Computed values

N_i in monoclinic zirconia (with the pure elements as reservoirs) was studied in DFT-HSE06 (remark: a lower state may be missing; not checked against measurements), where its formation energy with Fermi level in mid gap equals 4.52 eV, its most stable charge with Fermi level in mid gap equals -1 e, its formation energy with Fermi level at valence band top (charge +3) equals -1.36 eV, its formation energy with Fermi level at valence band top (charge +2) equals -0.13 eV, its formation energy with Fermi level at valence band top (charge +1) equals 2.02 eV and its formation energy with Fermi level at valence band top (charge -1) equals 7.15 eV. Bis(ethylcyclopentadienyl)ruthenium adsorbed on a full inhibitor layer of bis(dimethylamino)dimethylsilane (bound by SiMe2(NMe2)2 + 2 H* → SiC4H13N* + C2H7N; 2.0 per nm²), less one molecule per cell, on model native oxide of W: a-WO3, 4.1 OH nm⁻² (1.46 nm² cell, gas at 10 Pa) was studied in transition-state theory on rev-vdW-DF2//r2SCAN+rVV10 (remark: not checked against measurements; one patch of a glass that a learned potential made; with estimated vibrations), where its log10 of the equilibrium fractional coverage by the intact molecule, ignoring reactions (250 °C) equals -5.5. Bi single atom + V_Te(top) + V_Te(bottom), same column, in free-standing 1H-MoTe2 monolayer (where it lands, in a periodic sheet of 61 atoms) was studied in r2SCAN+rVV10, where its highest filled level relative to the vacuum (on the atom's side) equals -4.89 eV and its lowest empty level relative to the vacuum (on the atom's side) equals -4.62 eV. Within rev-vdW-DF2//r2SCAN+rVV10, the reaction HfCl4 → HfCl3* + Cl* at a full inhibitor layer of acetylacetone (enol) (bound by Hacac → C5H7O2* + ½ H2; 2.5 per nm²), less one molecule per cell, on Ru (0001), bare (1.57 nm² cell) (remark: not checked against measurements) is found to have a transition-state energy (relative to the separated reactants) of -1.40 eV, a shift of the transition-state energy by the inhibitor (inhibited less uninhibited surface, each at its best site) of 0.92 eV and a reaction energy (from the separated reactants to the adsorbed products) of -2.01 eV. Within PBEsol (partly with r2SCAN force constants) + T-matrix, B on Al's site in zinc-blende AlP in F-43m (neutral) (remark: not checked against measurements) is found to have a resonant phonon-scattering frequency of 6.1 THz. The reaction HfCp(NMe2)3 → Hf(NMe2)3* + C5H5* (HfCp(NMe2)3 = (cyclopentadienyl)tris(dimethylamido)hafnium) on Co (0001), bare (0.84 nm² cell) was studied in rev-vdW-DF2//r2SCAN+rVV10 (remark: r2SCAN+rVV10 missed its lab check on barriers; crowded by its periodic images; from a constrained structure, not a true saddle), where its activation barrier (from the adsorbed state) equals 0.61 eV. the F_Rh defect 0.2 Å beneath the Al/Rh-terminated (110) surface of RhAl (F relaxes off the site) was studied in r2SCAN+rVV10 on rescaled rev-vdW-DF2 geometries (remark: the same calculation in rev-vdW-DF2 missed its lab check on pure metals), where its substitution energy (F taken from gaseous HF minus ½ H2, Rh returned to solid Rh) equals 0.47 eV and its segregation energy (from the like site 4.3 Å deep, negative if this site is favored) equals -2.89 eV. Within r2SCAN+rVV10, polar orthorhombic (Pca21) HfO2 with Mg on 3.12% of the cation sites and compensating vacancies on 1.56% of the O sites ((111) film at -2% biaxial strain, one quasi-random Hf31MgO63 cell) is found to have an effective coordination number of Mg of 5.6, a mean bond length of Mg of 2.081 Å, an effective coordination number of Hf of 6.7, a mean bond length of Hf of 2.115 Å, an effective coordination number of O of 3.4 and a mean bond length of O of 2.113 Å.